Calculated properties

Substitutional Pb on the Cd site (Pb_{Cd}) in sphalerite-type CdTe was studied in HSE06 hybrid DFT, where its nearest-neighbor Pb-Te distance (charge state +2) equals 2.88 Å, its distance of the Pb atom from the lattice site, charge +2 equals 0.05 Å, its nearest-neighbor Pb-Te distance (charge state +1) equals 2.96 Å and its distance of the Pb atom from the lattice site, charge +1 equals 0.02 Å.